Computed values

rev-vdW-DF2 run on reaction W(Cp)* + H* → W* + CpH* on W(110) (remark: this method puts whole depositions too far uphill) finished: reaction energy E_rxn, non-interacting separate adsorbates = 0.55 eV
r2SCAN+rVV10//rev-vdW-DF2 run on Al(CH3)ClF(a) → Al(CH3)F(a) + Cl(a) on RhAl(110)-Al/Rh (remark: this method puts whole depositions too far uphill) finished: reaction energy E_rxn, non-interacting separate adsorbates = -0.08 eV
RPBE//rev-vdW-DF2 run on SiI3CH3* dissociation to SiI2CH3* + I* at the (111) surface of copper (remark: not checked against measurements) finished: reaction energy E_rxn, non-interacting separate adsorbates = -0.35 eV
r2SCAN+rVV10//rev-vdW-DF2 run on step in which adsorbed CH3C(O)2CHC(CH2)O and adsorbed O react to give adsorbed CH3C(O)2CHC(CH)O and adsorbed OH on Ru(10-11) (remark: not checked against measurements) finished: reaction energy E_rxn, non-interacting separate adsorbates = 0.62 eV
rev-vdW-DF2//r2SCAN+rVV10 run on clean TiN(100) surface, reaction MoF6 → MoF5* + F* at a full inhibitor layer of acetic acid (bound by AcOH → C2H3O2* + ½ H2; 5.6 per nm²), supercell area of 1.78 nm² (remark: not checked against measurements; other bonds change too; the inhibitors move aside, over an unknown barrier) finished: ΔEr for forming the adsorbed products from the non-interacting reactants = -1.26 eV
r2SCAN+rVV10//rev-vdW-DF2 run on reaction MoO2(acac)2* → MoO2(acac)* + acac* on Mo(321), acac: acetylacetonate (remark: this method puts whole depositions too far uphill) finished: reaction energy E_rxn, non-interacting separate adsorbates = -2.52 eV
rev-vdW-DF2 run on conversion of Ta(CH3O)(NH)* + H* to Ta(NH)* + CH3OH* on the N termination of ε-TaN(10-11) (remark: this method puts whole depositions too far uphill) finished: reaction energy E_rxn, non-interacting separate adsorbates = 1.99 eV
optB88-vdW//rev-vdW-DF2 run on the reaction CH3CHCO* → CH2CHCO* + H* on Co(0001) (remark: not checked against measurements) finished: reaction energy E_rxn, non-interacting separate adsorbates = -0.23 eV
RPBE//rev-vdW-DF2 run on CH2CH2OH* dissociation to CHCH2OH* + H* at the (111) surface of iridium (remark: not checked against measurements) finished: reaction energy E_rxn, non-interacting separate adsorbates = -0.03 eV
HSE06-D3(BJ)//r2SCAN+rVV10 with a ωB97M-V cluster correction run on otherwise H-covered Si(001)-2×1, with its top three layers of Ge, reaction Cl* + H* → HCl(g) (recombinative desorption) with one atom from each of two neighbouring top atoms that aren't dimerised (GeH-Cl and GeH-H), surface supercell of 2.36 nm² (remark: not checked against measurements) finished: reaction energy ΔEr to the isolated products = 0.54 eV, pre-desorption reaction energy (to adsorbed products) = 0.39 eV, E_des (product) = 0.15 eV
rev-vdW-DF2 run on reaction Ni(CH2CHCH)* → Ni* + CH2CHCH* on Al/Ni-terminated NiAl(110) precovered with 6.4 Al(CH3) per nm², A = 0.94 nm² (remark: this method puts whole depositions too far uphill; the layer rearranges into a higher form than its reference, and a lower one may exist; an adsorbed state may be short-lived) finished: reaction energy E_rxn, non-interacting separate adsorbates = -0.32 eV
optB88-vdW//rev-vdW-DF2 run on the reaction Rh(hfac)* + H* → Rh* + Hhfac* on Rh(211), Hhfac: hexafluoroacetylacetone (enol), hfac: hexafluoroacetylacetonate (remark: this method puts whole depositions too far uphill) finished: reaction energy E_rxn, non-interacting separate adsorbates = 0.19 eV
optB88-vdW//rev-vdW-DF2 run on SiFN(CH3)2* dissociation to N(CH3)2* + SiF* on Si-terminated MoSi2(112) (tetragonal phase) (remark: not checked against measurements; the surface itself rearranges) finished: reaction energy E_rxn, non-interacting separate adsorbates = 0.23 eV
ωB97M-V//r2SCAN+rVV10 with a CCSD(T) cluster correction run on amorphous SiO2 with 4.1 OH/nm², reaction OH* + iPrOH → OiPr* + H2O (iPrOH = isopropanol), supercell area of 1.45 nm² (remark: not checked against measurements; one patch of a glass that a learned potential made; the gaseous product is hardly bound there; the slab has a lower form) finished: ΔEr for forming the adsorbed products from the non-interacting reactants = -0.19 eV
optB88-vdW//r2SCAN+rVV10 run on clean (001) surface of C54-TiSi2, reaction HfCp2Me2 → Hf(C5H5)2Me* + Me* (with further changes of bonds; HfCp2Me2 = bis(cyclopentadienyl)dimethylhafnium), supercell area of 1.57 nm² (remark: not checked against measurements; other bonds change too; the slab has a lower form) finished: ΔEr for forming the adsorbed products from the non-interacting reactants = -1.27 eV
HSE06-D3(BJ)//r2SCAN+rVV10 with a CCSD(T) cluster correction run on otherwise H-covered Si(110), reaction CH3* + H* → CH4(g) (recombinative desorption) at two bonded surface atoms (Si-CH3 and Si-H), 1.25 nm² cell (remark: not checked against measurements) finished: reaction energy ΔEr to the isolated products = 1.95 eV, pre-desorption reaction energy (to adsorbed products) = 1.79 eV, E_des (product) = 0.16 eV